DFT results

Calculations on NbZrTi2Si8 (space group Amm2) with PET-MAD-S 1.6 (machine-learned potential) yield a Hill-averaged shear modulus GH of 91.83 GPa, an E_VRH of 223.6 GPa, a Poisson's ratio (Hill) of 0.217, a longitudinal sound speed in the polycrystalline material of 7.370 km/s, a vt (polycrystal) of 4.428 km/s and a θD from elastic constants of 592.5 K. With Stillinger-Weber (force field), we obtain for CdZn2Se3 (space group P3m1) a Hill-averaged shear modulus GH of 29.74 GPa, an E_VRH of 76.92 GPa, an elastic tensor component C11 of 114.4 GPa, an elastic tensor component C12 of 45.24 GPa, an elastic tensor component C13 of 36.56 GPa and an elastic tensor component C33 of 96.56 GPa. Calculations on hafnium nitride (space group P6_3/mmc) with MACE-MPA-0 (machine-learned potential) yield a Hill-averaged shear modulus GH of 147.3 GPa, an E_VRH of 374.0 GPa, an elastic tensor component C11 of 478.3 GPa, an elastic tensor component C12 of 166.5 GPa, an elastic tensor component C13 of 153.8 GPa and an elastic tensor component C33 of 534.2 GPa. Experiment gives HfN (cubic, Fm-3m) a shear modulus of 202 GPa. Experiment gives HfN (rock salt, Fm-3m) a Young's modulus of 411 GPa. With AM05, we obtain for InAlO3 (space group R3m) a Hill-averaged shear modulus GH of 86.17 GPa, an E_VRH of 223.8 GPa, an elastic tensor component C11 of 284.5 GPa, an elastic tensor component C12 of 144.8 GPa and an elastic tensor component C13 of 121.8 GPa. Calculations on ReMoO6 (space group P4/mmm) with PET-OMat-S (machine-learned potential) yield a Hill-averaged shear modulus GH of 132.8 GPa, an E_VRH of 329.8 GPa, an elastic tensor component C11 of 563.1 GPa, an elastic tensor component C12 of 45.91 GPa, an elastic tensor component C13 of 38.03 GPa and an elastic tensor component C33 of 545.6 GPa. With MACE-MPA-0+D3(BJ) (machine-learned potential), we obtain for CuAu-ordered In0.5Ga0.5Sb a Hill-averaged shear modulus GH of 20.64 GPa, an E_VRH of 54.34 GPa, an energy relative to the P3m1 phase of -3.16 meV per atom, a Poisson's ratio (Hill) of 0.316, an empirical-model Hv of 3.116 GPa and a longitudinal sound speed in the polycrystalline material of 3.698 km/s. With PBE, we obtain for B20 RuGe (space group P213) a Hill-averaged shear modulus GH of 77.60 GPa, an E_VRH of 202.3 GPa, an elastic tensor component C11 of 232.8 GPa, an elastic tensor component C12 of 140.7 GPa and an elastic tensor component C44 of 110.0 GPa. Calculations on Cd8SSe4Te3 (space group P3m1) with PET-OMAD-S (machine-learned potential) yield a Hill-averaged shear modulus GH of 14.11 GPa, an E_VRH of 38.45 GPa, an elastic tensor component C11 of 65.66 GPa, an elastic tensor component C12 of 39.37 GPa, an elastic tensor component C13 of 32.97 GPa and an elastic tensor component C33 of 78.30 GPa.